Computed values

* Zr<sub>2</sub>RhAl<sub>3</sub> (R-3m): r²SCAN V/N 17.1 Å³/atom
* Tl2CdP2O7 (C2/c): r²SCAN V/N 14.7 Å³/atom
* Ni<sub>6</sub>Cu<sub>5</sub>Sb (P2/m): r²SCAN V/N 11.6 Å³/atom
* C28H16Cu2FeN12 (P-1): r2SCAN+rVV10 V/N 11.0 Å³/atom
* Sc3Pd12Sb (P4/mmm): r²SCAN V/N 15.8 Å³/atom
* NiPt<sub>5</sub>Ag<sub>2</sub> (I4/mmm): r²SCAN V/N 15.2 Å³/atom
* HfRhPtIn (I-4m2): r²SCAN V/N 17.0 Å³/atom
* V13Rh3 (Amm2): r²SCAN V/N 13.2 Å³/atom
* NiPd<sub>6</sub>Cu (C2/m): r²SCAN V/N 14.2 Å³/atom
* Cs<sub>2</sub>HgCoCl<sub>6</sub> (Fm-3m): r2SCAN+U+rVV10 V/N 26.8 Å³/atom
* Ba<sub>2</sub>Ag<sub>3</sub>InGa<sub>4</sub> (P-4m2): r²SCAN V/N 24.0 Å³/atom
* LiBaMg2AlSi3O10F2 (P1): r²SCAN V/N 11.9 Å³/atom
* Fe4CoNi7 (P-1): r²SCAN V/N 11.0 Å³/atom
* Y<sub>2</sub>PtAl<sub>8</sub> (P4/mmm): r²SCAN V/N 18.6 Å³/atom
* AcFe<sub>2</sub>PaO<sub>8</sub> (I-4m2): r2SCAN+U V/N 14.7 Å³/atom
* Ta<sub>2</sub>PtTe<sub>7</sub> (C2/m): r2SCAN+rVV10 V/N 27.7 Å³/atom
* Cs<sub>2</sub>HoNp<sub>3</sub>O<sub>12</sub> (R-3m): r²SCAN V/N 18.8 Å³/atom
* ordered Rb<sub>0.5</sub>Na<sub>0.5</sub>MgP (P4mm): r2SCAN+rVV10 V/N 24.7 Å³/atom
* HfCo<sub>5</sub>P<sub>2</sub> (Immm): r²SCAN V/N 11.6 Å³/atom
* NiF<sub>4</sub> (C2/m): r2SCAN+U+rVV10 V/N 12.4 Å³/atom
* Ba<sub>4</sub>PBr<sub>2</sub>Cl (P2/m): r2SCAN+rVV10 V/N 34.5 Å³/atom
* C<sub>20</sub>H<sub>14</sub>O<sub>2</sub> (P-1): r2SCAN+rVV10 V/N 8.9 Å³/atom
* TbPdAs (Pnma): r²SCAN V/N 19.3 Å³/atom
* Ta<sub>4</sub>MoMn (P4/mmm): r²SCAN V/N 16.3 Å³/atom
* CuMnTaO<sub>6</sub> (P4<sub>2</sub>nm): r2SCAN+U V/N 10.2 Å³/atom
* C<sub>11</sub>H<sub>11</sub>NO<sub>6</sub> (P-1): r2SCAN+rVV10 V/N 9.0 Å³/atom
* FeRh5Ga4 (P4/mmm): r²SCAN V/N 13.5 Å³/atom
* SbOF<sub>3</sub> (P-1): r2SCAN+rVV10 V/N 15.3 Å³/atom
* Mn<sub>2</sub>OF<sub>3</sub> (Amm2): r2SCAN+U V/N 12.0 Å³/atom
* RaThN<sub>2</sub> (P6<sub>3</sub>/mmc): r²SCAN V/N 20.5 Å³/atom
* Ba<sub>7</sub>Pd(BO<sub>3</sub>)<sub>6</sub> (R-3): r²SCAN V/N 14.7 Å³/atom
* CoMnSeO<sub>6</sub> (C2/c): r2SCAN+U V/N 9.5 Å³/atom